Simulation summary

According to GGA-PBEsol, a (10-11)-oriented CsSrBr<sub>3</sub> surface [R-3] (13.4 Å thick film) has a surface energy γ of 0.18 J m-2.
At the r²SCAN level, a (010)-oriented Nb<sub>2</sub>VSe<sub>4</sub> surface [C2/m] (8.6 Å thick film) (remark: not the ground state) shows a surface energy γ of 1.02 J m-2.